Calculated properties

| formula | case | theory | remark | result |
|---|---|---|---|---|
| W substituting for Ni at the coincidence interface of NiAl(110) with two sheets of graphene | one solute atom per 1.04 nm², matched at 9:20 surface cells, rotated by 30°, graphene strained by 0.8% and -1.2% | RPBE+D4 | not checked against measurements; an idealized interface, with no sites tried inside the graphene | solute binding energy at the most stable site relative to a substitutional site in bulk NiAl, negative if bound -0.14 eV |
| substitutional Ti on the Ni sublattice at the Σ7 (321)/[-111] STGB in CsCl-type NiAl | substituting for Ni 0.6 Å from the boundary plane, one solute atom per 0.92 nm² | r²SCAN | not checked against measurements | energy change on moving the solute from a substitutional site in bulk NiAl to the segregation site -0.22 eV |
| W in place of Al at the NiAl(110)/AlN(000-1) (wurtzite, N-terminated) coincidence interface | substituting on the most compressed Al site, one solute atom per 0.93 nm², matched at 8:11 surface cells, rotated by 12.4°, AlN strained by 3.7% and -2.7% | r²SCAN | not checked against measurements; an idealized interface, with no sites tried inside the AlN | energy change on moving the solute from a substitutional site in bulk NiAl to the segregation site -0.09 eV |